{"compound": "K2Te", "space_group": "Fm-3m", "system": "+1% biaxial strain in the (001) plane", "method": "GW (G0W0 from PBEsol)", "computed Eg [eV]": 3.62}
{"compound": "YScAlN3", "space_group": "P3m1", "method": "PBE0", "computed Eg [eV]": 2.03}
{"compound": "In1 Na1 Se2", "space_group": "R-3m", "system": "+3.6% biaxial strain in the (0001) plane, other dimensions held", "method": "DFT-PBE", "computed Eg [eV]": 0.93}
{"compound": "Ga2 Y1", "space_group": "P6/mmm", "system": "-2.25% biaxial strain in the (11-20) plane, other dimensions held", "method": "DFT (LDA)", "computed Eg [eV]": 0.00, "experiment": "unstrained Ga2 Y1 (C32, P6/mmm): band gap = 0 eV (a metal, no gap)"}